With r2SCAN+rVV10, we obtain for La3GeN [Cmcm] a volumetric mass density of 6.21 g/cm^3, a ΔE vs. competing phases of 75 meV per atom, an E_coh of 5.34 eV per atom and an electronic density of states at the Fermi level N(EF) of 0.34 per eV per atom.
With r2SCAN, we obtain for AuPt4U [F-43m] a volumetric mass density of 18.83 g/cm^3, a ΔE vs. competing phases of -75 meV per atom, an E_coh of 5.95 eV per atom and an electronic density of states at the Fermi level N(EF) of 0.52 per eV per atom.
Calculations on CuPS2 [C2/c] with r2SCAN+rVV10 yield a volumetric mass density of 3.52 g/cm^3, a ΔE vs. competing phases of 7 meV per atom and an E_coh of 3.76 eV per atom.
With r2SCAN, we obtain for Ti2Ge3As [Amm2] a volumetric mass density of 6.54 g/cm^3, a ΔE vs. competing phases of 195 meV per atom, an E_coh of 4.35 eV per atom and an electronic density of states at the Fermi level N(EF) of 0.63 per eV per atom.
Calculations on CuBiS [P1] with r2SCAN yield a volumetric mass density of 7.06 g/cm^3, a ΔE vs. competing phases of 75 meV per atom and an E_coh of 3.21 eV per atom.
Calculations on ZrO2 [R-3] with r2SCAN yield a volumetric mass density of 5.37 g/cm^3, a ΔE vs. competing phases of 126 meV per atom and an E_coh of 7.41 eV per atom. Experimentally, ZrO2 (phase not stated) has a density of 5.89 g/cm³ and a cohesive energy of 7.573 eV per atom (heats of formation).
Calculations on Ga2Ir2Tm3Ho5 [F-43m] with r2SCAN yield a volumetric mass density of 10.57 g/cm^3, a ΔE vs. competing phases of 49 meV per atom and an electronic density of states at the Fermi level N(EF) of 0.49 per eV per atom.
Calculations on Ga3Ni3Si4 [Im-3m] with r2SCAN yield a volumetric mass density of 6.12 g/cm^3, a ΔE vs. competing phases of 84 meV per atom, an E_coh of 4.37 eV per atom and an electronic density of states at the Fermi level N(EF) of 0.16 per eV per atom.
Calculations on Zn12Co4Fe9 [I4/mmm] with r2SCAN yield a volumetric mass density of 8.02 g/cm^3, a ΔE vs. competing phases of 100 meV per atom, an E_coh of 3.13 eV per atom and an electronic density of states at the Fermi level N(EF) of 0.55 per eV per atom.
With r2SCAN+rVV10, we obtain for SnPbTe2 [P4/mmm] a volumetric mass density of 7.31 g/cm^3, a ΔE vs. competing phases of 8 meV per atom and an E_coh of 3.27 eV per atom.
Calculations on TiZnGa2 [P4/mmm] with r2SCAN yield a volumetric mass density of 7.07 g/cm^3, a ΔE vs. competing phases of -8 meV per atom, an E_coh of 3.37 eV per atom and an electronic density of states at the Fermi level N(EF) of 0.26 per eV per atom.
Calculations on Zr18O4N17 [C2/m] with PBEsol yield a volumetric mass density of 6.96 g/cm^3, a ΔE vs. competing phases of 70 meV per atom and an electronic density of states at the Fermi level N(EF) of 0.29 per eV per atom.